At the r²SCAN level, InHgSr3 (Cmcm) shows an ε_2 at 0.5 eV excluding the intraband (Drude) term of 84, an ε_2 at 0.75 eV excluding the intraband (Drude) term of 53, an ε_2 at 1 eV excluding the intraband (Drude) term of 30, an ε_2 at 1.25 eV excluding the intraband (Drude) term of 19, an ε_2 at 1.5 eV excluding the intraband (Drude) term of 15 and an ε_2 at 2 eV excluding the intraband (Drude) term of 7.9. At the r²SCAN level, Sc6PdPt5 (Cmmm) shows an ε_2 at 0.5 eV excluding the intraband (Drude) term of 31, an ε_2 at 0.75 eV excluding the intraband (Drude) term of 10, an ε_2 at 1 eV excluding the intraband (Drude) term of 11, an ε_2 at 1.25 eV excluding the intraband (Drude) term of 10, an ε_2 at 1.5 eV excluding the intraband (Drude) term of 7.4 and an ε_2 at 2 eV excluding the intraband (Drude) term of 6.7. At the r2SCAN+rVV10 level, HgCu2GeTe2Se2 (Fmm2) shows an ε_2 at 3 eV excluding the intraband (Drude) term of 7.8 and an ε_2 at 5 eV excluding the intraband (Drude) term of 8.6. At the r²SCAN level, SrHfRh (P4/nmm) shows an ε_2 at 0.5 eV excluding the intraband (Drude) term of 27, an ε_2 at 0.75 eV excluding the intraband (Drude) term of 23, an ε_2 at 1 eV excluding the intraband (Drude) term of 14, an ε_2 at 1.25 eV excluding the intraband (Drude) term of 18, an ε_2 at 1.5 eV excluding the intraband (Drude) term of 20 and an ε_2 at 2 eV excluding the intraband (Drude) term of 16. At the r²SCAN level, PdIrY2 (P4/mmm) shows an ε_2 at 3 eV excluding the intraband (Drude) term of 7.7 and an ε_2 at 5 eV excluding the intraband (Drude) term of 11. At the r²SCAN level, La4B2N5 (C2/m) shows an ε_2 at 0.5 eV excluding the intraband (Drude) term of 0.01, an ε_2 at 0.75 eV excluding the intraband (Drude) term of 1.2, an ε_2 at 1 eV excluding the intraband (Drude) term of 9.2, an ε_2 at 1.25 eV excluding the intraband (Drude) term of 5.5, an ε_2 at 1.5 eV excluding the intraband (Drude) term of 3.2 and an ε_2 at 2 eV excluding the intraband (Drude) term of 3.0. At the r²SCAN level, Ga9Cu2Ba3 (Immm) shows an ε_2 at 0.5 eV excluding the intraband (Drude) term of 60, an ε_2 at 0.75 eV excluding the intraband (Drude) term of 41, an ε_2 at 1 eV excluding the intraband (Drude) term of 33, an ε_2 at 1.25 eV excluding the intraband (Drude) term of 35, an ε_2 at 1.5 eV excluding the intraband (Drude) term of 30 and an ε_2 at 2 eV excluding the intraband (Drude) term of 29. At the r²SCAN level, In2Cu2Pt2ZrHf (P-4m2) shows an ε_2 at 0.5 eV excluding the intraband (Drude) term of 0.42, an ε_2 at 0.75 eV excluding the intraband (Drude) term of 0.49, an ε_2 at 1 eV excluding the intraband (Drude) term of 16, an ε_2 at 1.25 eV excluding the intraband (Drude) term of 43, an ε_2 at 1.5 eV excluding the intraband (Drude) term of 34 and an ε_2 at 2 eV excluding the intraband (Drude) term of 15. According to r²SCAN, BiAuPtPd (F-43m) has an ε_2 at 0.5 eV excluding the intraband (Drude) term of 25, an ε_2 at 0.75 eV excluding the intraband (Drude) term of 69, an ε_2 at 1 eV excluding the intraband (Drude) term of 33, an ε_2 at 1.25 eV excluding the intraband (Drude) term of 16, an ε_2 at 1.5 eV excluding the intraband (Drude) term of 11 and an ε_2 at 2 eV excluding the intraband (Drude) term of 27. According to r²SCAN, Rh4Sr2GeAs3 (P-4m2) has an ε_2 at 0.5 eV excluding the intraband (Drude) term of 62, an ε_2 at 0.75 eV excluding the intraband (Drude) term of 58, an ε_2 at 1 eV excluding the intraband (Drude) term of 36, an ε_2 at 1.25 eV excluding the intraband (Drude) term of 28, an ε_2 at 1.5 eV excluding the intraband (Drude) term of 18 and an ε_2 at 2 eV excluding the intraband (Drude) term of 11. According to r²SCAN, AuInSn2 (Cmcm) has an ε_2 at 0.5 eV excluding the intraband (Drude) term of 114, an ε_2 at 0.75 eV excluding the intraband (Drude) term of 87, an ε_2 at 1 eV excluding the intraband (Drude) term of 80, an ε_2 at 1.25 eV excluding the intraband (Drude) term of 57, an ε_2 at 1.5 eV excluding the intraband (Drude) term of 44 and an ε_2 at 2 eV excluding the intraband (Drude) term of 25. At the r²SCAN level, AlNi9Nb2 (P4/mmm) shows an ε_2 at 0.5 eV excluding the intraband (Drude) term of 25, an ε_2 at 0.75 eV excluding the intraband (Drude) term of 34, an ε_2 at 1 eV excluding the intraband (Drude) term of 39, an ε_2 at 1.25 eV excluding the intraband (Drude) term of 51, an ε_2 at 1.5 eV excluding the intraband (Drude) term of 54 and an ε_2 at 2 eV excluding the intraband (Drude) term of 39. According to r²SCAN, Ru5Sc2B2Sb (P4/mbm) has an ε_2 at 3 eV excluding the intraband (Drude) term of 19 and an ε_2 at 5 eV excluding the intraband (Drude) term of 12. At the r²SCAN level, GaIrCu2 (P4/mmm) shows an ε_2 at 0.5 eV excluding the intraband (Drude) term of 33, an ε_2 at 0.75 eV excluding the intraband (Drude) term of 26, an ε_2 at 1 eV excluding the intraband (Drude) term of 26, an ε_2 at 1.25 eV excluding the intraband (Drude) term of 29, an ε_2 at 1.5 eV excluding the intraband (Drude) term of 28 and an ε_2 at 2 eV excluding the intraband (Drude) term of 16. At the r²SCAN level, Ba2PdCmO6 (Fm-3m) shows an ε_2 at 3 eV excluding the intraband (Drude) term of 2.8 and an ε_2 at 5 eV excluding the intraband (Drude) term of 3.8. According to r²SCAN, PtCo2Ti2 (P4/mbm) has an ε_2 at 3 eV excluding the intraband (Drude) term of 26 and an ε_2 at 5 eV excluding the intraband (Drude) term of 9.2. According to r²SCAN, Al2PtIrFe2Mn2 (P-4m2) has an ε_2 at 3 eV excluding the intraband (Drude) term of 16 and an ε_2 at 5 eV excluding the intraband (Drude) term of 7.9. At the r²SCAN level, Cu4SrSb2 (P42/mnm) shows an ε_2 at 0.5 eV excluding the intraband (Drude) term of 26, an ε_2 at 0.75 eV excluding the intraband (Drude) term of 25, an ε_2 at 1 eV excluding the intraband (Drude) term of 22, an ε_2 at 1.25 eV excluding the intraband (Drude) term of 20, an ε_2 at 1.5 eV excluding the intraband (Drude) term of 24 and an ε_2 at 2 eV excluding the intraband (Drude) term of 17. According to r2SCAN+rVV10, Sc2SeBr2 (R-3m) has an ε_2 at 3 eV excluding the intraband (Drude) term of 0.51 and an ε_2 at 5 eV excluding the intraband (Drude) term of 4.2. According to r²SCAN, Sc6As2Se3S (C2/m) has an ε_2 at 3 eV excluding the intraband (Drude) term of 6.3 and an ε_2 at 5 eV excluding the intraband (Drude) term of 8.9. At the r²SCAN level, ordered Ba0.5Sr0.5B6 (Fm-3m) shows an ε_2 at 0.5 eV excluding the intraband (Drude) term of 0.00, an ε_2 at 0.75 eV excluding the intraband (Drude) term of 0.01, an ε_2 at 1 eV excluding the intraband (Drude) term of 0.02, an ε_2 at 1.25 eV excluding the intraband (Drude) term of 0.03, an ε_2 at 1.5 eV excluding the intraband (Drude) term of 0.06 and an ε_2 at 2 eV excluding the intraband (Drude) term of 1.0. According to r²SCAN, CoFe3La2 (R-3m) has an ε_2 at 3 eV excluding the intraband (Drude) term of 20 and an ε_2 at 5 eV excluding the intraband (Drude) term of 7.0. At the r²SCAN level, MgRhGa4 (Pmma) shows an ε_2 at 0.5 eV excluding the intraband (Drude) term of 33, an ε_2 at 0.75 eV excluding the intraband (Drude) term of 32, an ε_2 at 1 eV excluding the intraband (Drude) term of 21, an ε_2 at 1.25 eV excluding the intraband (Drude) term of 31, an ε_2 at 1.5 eV excluding the intraband (Drude) term of 35 and an ε_2 at 2 eV excluding the intraband (Drude) term of 36. At the r²SCAN level, RhFeSi (P4/nmm) shows an ε_2 at 0.5 eV excluding the intraband (Drude) term of 21, an ε_2 at 0.75 eV excluding the intraband (Drude) term of 32, an ε_2 at 1 eV excluding the intraband (Drude) term of 35, an ε_2 at 1.25 eV excluding the intraband (Drude) term of 29, an ε_2 at 1.5 eV excluding the intraband (Drude) term of 36 and an ε_2 at 2 eV excluding the intraband (Drude) term of 22. According to r²SCAN, CoV12Si3 (Pmmm) has an ε_2 at 3 eV excluding the intraband (Drude) term of 20 and an ε_2 at 5 eV excluding the intraband (Drude) term of 10. According to r²SCAN, VTiCP (P-6m2) has an ε_2 at 3 eV excluding the intraband (Drude) term of 14 and an ε_2 at 5 eV excluding the intraband (Drude) term of 13. At the r²SCAN level, RuFe2Hf3 (P4/mmm) shows an ε_2 at 3 eV excluding the intraband (Drude) term of 21 and an ε_2 at 5 eV excluding the intraband (Drude) term of 13. According to r²SCAN, Co6TiSi6 (P6/mmm) has an ε_2 at 0.5 eV excluding the intraband (Drude) term of 66, an ε_2 at 0.75 eV excluding the intraband (Drude) term of 34, an ε_2 at 1 eV excluding the intraband (Drude) term of 27, an ε_2 at 1.25 eV excluding the intraband (Drude) term of 28, an ε_2 at 1.5 eV excluding the intraband (Drude) term of 23 and an ε_2 at 2 eV excluding the intraband (Drude) term of 13. According to r2SCAN+rVV10, PtPdBa4Cl2 (P2/m) has an ε_2 at 0.5 eV excluding the intraband (Drude) term of 0.13, an ε_2 at 0.75 eV excluding the intraband (Drude) term of 4.6, an ε_2 at 1 eV excluding the intraband (Drude) term of 7.7, an ε_2 at 1.25 eV excluding the intraband (Drude) term of 3.5, an ε_2 at 1.5 eV excluding the intraband (Drude) term of 1.6 and an ε_2 at 2 eV excluding the intraband (Drude) term of 4.0. According to r²SCAN, Sn2Ga6Mg (C2/m) has an ε_2 at 0.5 eV excluding the intraband (Drude) term of 240, an ε_2 at 0.75 eV excluding the intraband (Drude) term of 140, an ε_2 at 1 eV excluding the intraband (Drude) term of 86, an ε_2 at 1.25 eV excluding the intraband (Drude) term of 59, an ε_2 at 1.5 eV excluding the intraband (Drude) term of 48 and an ε_2 at 2 eV excluding the intraband (Drude) term of 23. At the r²SCAN level, HfScPTe (R3m) shows an ε_2 at 3 eV excluding the intraband (Drude) term of 12 and an ε_2 at 5 eV excluding the intraband (Drude) term of 8.8. According to r²SCAN, Sn2Al3PdY3 (P-62m) has an ε_2 at 3 eV excluding the intraband (Drude) term of 15 and an ε_2 at 5 eV excluding the intraband (Drude) term of 8.0.